First-principles data

Task: estimate the transition-state theory on ωB97M-V//r²SCAN+rVV10 result for the reaction Hf(NMe2)4 → HfC8H24N4(H)* (in which the surface's O-H bond parts, with what it took from the surface in brackets; Hf(NMe2)4 = tetrakis(dimethylamido)hafnium) at a full inhibitor layer of (diethylamino)trimethylsilane (bound by SiMe3(NEt2) + H* → SiC3H9* + C4H11N; 2.5 per nm²), less one molecule per cell, on amorphous HfO2 with 6.7 OH/nm² (1.19 nm² periodic slab, gas held at 10 Pa) (remark: not checked against measurements; one patch of a glass that a learned potential made; with estimated vibrations).
Answer: log10(k/s⁻¹) from the adsorbed state at 250 °C 5.8